DFT results

low-density amorphous structure of InGaZnO4 at 4.75 grams per cubic centimetre, Zn atom (bonded to 4 O at 1.93 to 2.02 Å), pristine, quenched model 3 by r2SCAN meta-GGA (remark: such values missed their lab check; a learned potential made the glass) => electric quadrupole interaction constant C_Q(⁶⁷Zn) -16.1 MHz, asymmetry parameter η of the electric field gradient tensor 0.89